{"formula": "diamond-cubic Ge", "sg": "Fd3̄m", "case": "Liᵢ–V_Ge center, net spin 1 μB at charge -2 and 0 μB at charge -3", "xc": "DD-r2SCAN", "ΔQ (-2/-3) [amu^½ Å]": 3.11, "largest atom displacement on changing charge state, -2/-3 [Å]": 0.28}
{"formula": "one Br atom on free-standing graphene with a divacancy rebuilt as three pentagons and three heptagons", "xc": "transition-state theory on RPBE-D3(0) on r2SCAN+rVV10 geometries", "remark": "not checked against measurements; bonds of the sheet break open; the atom probably desorbs more easily than it passes; rough, by a factor of ten or more; no tunnelling", "log10 of the rate constant in s⁻¹ for crossing the barrier through the sheet from the landing site at 25 °C": -135.8, "log10 of the rate constant in s⁻¹ for crossing the barrier through the sheet from the landing site at 400 °C": -53.8}